DFT results

r2SCAN run on Ni₂WTi₃ in P4/mmm finished: unscreened plasma energy of free electrons = 4.50 eV, least unscreened plasma energy over polarisations = 3.78 eV, lowest plasmon = 14.27 eV, sunlight absorbed by an opaque piece = 40 %, daylight through a 10 nm film = 21 %, width of hyperbolic range = 0.00 eV
HSE06 run on PdLi₂H₂ in I4/mmm finished: theoretical band gap = 0.00 eV
r2SCAN run on Au₂Fe₃ in I4/mmm finished: permittivity at 633 nm (ε1) = -9.2, permittivity at 633 nm (ε2) = 15
r2SCAN run on Sn₆Mg₆Sr in Immm finished: volume = 25.2 Å³ per atom